Computed values

Within r2SCAN + Landauer transport, the bcc Mo(110) / 7 atomic planes of N-terminated rock-salt TiN(111) / fcc Cu(111) junction (stack listed bottom to top, 10:9:12 surface unit cells, maximum strain 1.9%, twist between close-packed rows of successive crystals 0° then 29°) (remark: this method missed its lab check on sharp joins of pure metals; an idealized interface) is found to have a specific resistance of 5.38 fΩ m², a mean reflection coefficient for electrons arriving from the bottom Mo layer of 86.4 %, a ⟨R⟩ for electrons impinging from the top Cu lead of 85.6 % and a ballistic Landauer conductance per unit area of 0.1598 ×10¹⁵ S/m².
Within r2SCAN + Landauer transport, the Σ13 (320)[001] symmetric tilt grain boundary in fcc Ag (remark: this method missed its lab check) is found to have a specific resistance of 0.117 fΩ m², an average reflection probability R of 9.54 % and a ballistic Landauer conductance per unit area of 0.8138 ×10¹⁵ S/m².
the fcc Ir(111)/MnP-type PtSi(010) interface (bottom-to-top order, 15:3 surface-cell match, maximum strain 2.9%, 4° twist between close-packed rows of successive crystals) was studied in r2SCAN + Landauer transport (remark: this method missed its lab check on sharp joins of pure metals; an idealized interface), where its specific resistance equals 1.75 fΩ m², its mean reflection coefficient for electrons arriving from the bottom Ir layer equals 82.9 %, its mean R for electrons entering the interface from the upper PtSi equals 27.6 % and its ballistic Landauer conductance per unit area equals 0.3168 ×10¹⁵ S/m².
Within PBEsol + Landauer transport, the asymmetric 46.8° grain boundary (1 -12 8)/(14 -3 2) (Σ19) in L12 Al3Sc (remark: the same calculation in r2SCAN missed its lab check on pure metals' clean boundaries) is found to have a specific resistance of 1.69 fΩ m², a mean probability of electron backscattering into the (1 -12 8) grain for incidence from that grain of 49.3 %, a mean probability of electron backscattering into the (14 -3 2) grain for incidence from that grain of 49.7 % and a ballistic Landauer conductance per unit area of 0.2926 ×10¹⁵ S/m².
the hcp Ru(0001) / 2 atomic planes of bcc Mo(110) / hcp Ru(0001) junction (listed from the bottom up, matched at 15:14:15 surface cells, strained by up to 1.8%, each crystal's close-packed rows turned from the last one's by 11° then 11°) was studied in PBEsol + Landauer transport (remark: the same calculation in r2SCAN missed its lab check on sharp joins of pure metals; an idealized interface), where its specific resistance equals 0.960 fΩ m², its average reflection probability R equals 61.4 % and its ballistic Landauer conductance per unit area equals 0.6395 ×10¹⁵ S/m².
the Σ17 (410)[001] symmetric tilt grain boundary in CsCl-type NiAl was studied in r2SCAN + Landauer transport (remark: this method missed its lab check on pure metals' clean boundaries), where its specific resistance equals 0.607 fΩ m², its average reflection probability R equals 37.6 % and its ballistic Landauer conductance per unit area equals 0.6195 ×10¹⁵ S/m².
the Σ11 (332)[1-10] symmetric tilt grain boundary in CsCl-type IrAl was studied in PBEsol + Landauer transport (remark: the same calculation in r2SCAN missed its lab check on pure metals' clean boundaries; may not be converged), where its specific resistance equals 11.5 fΩ m², its average reflection probability R equals 78.9 % and its ballistic Landauer conductance per unit area equals 0.06874 ×10¹⁵ S/m².
Within r2SCAN + Landauer transport, the Ta-terminated rock-salt TaN(111) / C54 TiSi2(001) junction (listed from the bottom up, matched at 7:3 surface cells, strained by up to 0.3%, each crystal's close-packed rows turned from the last one's by 18°, with a the shortest axis and c the longest) (remark: this method missed its lab check on sharp joins of pure metals; an idealized interface) is found to have a specific resistance of 2.43 fΩ m², an average electron reflection probability R from the lower TaN side of 83.7 %, a mean R for electrons entering the interface from the upper TiSi2 of 49.4 % and a ballistic Landauer conductance per unit area of 0.2740 ×10¹⁵ S/m².
the FCC Ir (111)/C49 ZrSi2 (001) heterostructure (bottom-to-top order, 17:4 surface-cell match, maximum strain 1.6%, 11° twist between close-packed rows of successive crystals) was studied in r2SCAN + Landauer transport (remark: this method missed its lab check on sharp joins of pure metals; an idealized interface; may not be converged), where its specific resistance equals 3.57 fΩ m², its mean reflection coefficient for electrons arriving from the bottom Ir layer equals 89.8 %, its mean R for electrons entering the interface from the upper ZrSi2 equals 47.8 % and its ballistic Landauer conductance per unit area equals 0.1925 ×10¹⁵ S/m².
Within r2SCAN + Landauer transport, the Si-terminated fluorite CoSi2(111) homojunction at an interfacial F coverage of 11.4 atoms nm⁻² (aligned leads with parallel close-packed rows, layers given bottom to top) (remark: this method missed its lab check on sharp joins of pure metals; an idealized interface; tunneling, so only an order of magnitude; a lower structure may exist) is found to have a specific resistance of 227 fΩ m², an average reflection probability R of 99.5 % and a ballistic Landauer conductance per unit area of 0.004387 ×10¹⁵ S/m².
Within LAK + Landauer transport, the Σ53 (6-41)[11-2] symmetric tilt grain boundary in CsCl-type RuAl (remark: the same calculation in r2SCAN missed its lab check on pure metals' clean boundaries) is found to have a specific resistance of 1.28 fΩ m², an average reflection probability R of 63.5 % and a ballistic Landauer conductance per unit area of 0.4949 ×10¹⁵ S/m².
Within PBEsol + Landauer transport, the fcc Cu(111) / fcc Ir(111) junction (listed from the bottom up, matched at 13:12 surface cells, strained by up to 1.7%, each crystal's close-packed rows turned from the last one's by 16°) (remark: the same calculation in r2SCAN missed its lab check; an idealized interface) is found to have a specific resistance of 0.488 fΩ m², a mean reflection coefficient for electrons arriving from the bottom Cu layer of 24.3 %, a ⟨R⟩ for electrons impinging from the top Ir lead of 57.7 % and a ballistic Landauer conductance per unit area of 0.8400 ×10¹⁵ S/m².
the asymmetric 48.6° grain boundary (2 -5 0)/(-14 -1 8) (Σ87) in fcc Rh was studied in PBEsol + Landauer transport (remark: the same calculation in r2SCAN missed its lab check), where its specific resistance equals 0.445 fΩ m², its mean probability of electron backscattering into the (2 -5 0) grain for incidence from that grain equals 51.1 %, its mean probability of electron backscattering into the (-14 -1 8) grain for incidence from that grain equals 50.9 % and its ballistic Landauer conductance per unit area equals 1.146 ×10¹⁵ S/m².
the Σ35 (513)[11-2] symmetric tilt grain boundary in fluorite NiSi2 was studied in LAK + Landauer transport (remark: the same calculation in r2SCAN missed its lab check on pure metals' clean boundaries; a lower structure may exist), where its specific resistance equals 4.21 fΩ m², its average reflection probability R equals 68.8 % and its ballistic Landauer conductance per unit area equals 0.1636 ×10¹⁵ S/m².
the Ru(0001) (A3)/Ir(111) (A1) heterojunction (the lowest in energy of 3 small samples, listed from the bottom up, strained by up to 0.3%, close-packed rows parallel, with about 50% of the atoms exchanged at random between the two interfacial planes) was studied in r2SCAN + Landauer transport (remark: this method missed its lab check on sharp joins of pure metals; the mixing is imposed, and needn't be stable), where its specific resistance equals 0.320 fΩ m², its mean reflection coefficient for electrons arriving from the bottom Ru layer equals 32.5 %, its ⟨R⟩ for electrons impinging from the top Ir lead equals 40.2 % and its ballistic Landauer conductance per unit area equals 1.137 ×10¹⁵ S/m².
the bcc W(110) / Al-terminated θ-CuAl2(110) junction (listed from the bottom up, matched at 11:4 surface cells, strained by up to 2.3%, each crystal's close-packed rows turned from the last one's by 13°) was studied in PBEsol with spin–orbit coupling + Landauer transport (remark: the same calculation in r2SCAN missed its lab check on sharp joins of pure metals; an idealized interface; may not be converged; a lower structure may exist), where its specific resistance equals 2.96 fΩ m², its mean reflection coefficient for electrons arriving from the bottom W layer equals 67.4 %, its mean R for electrons entering the interface from the upper CuAl2 equals 73.4 % and its ballistic Landauer conductance per unit area equals 0.2377 ×10¹⁵ S/m².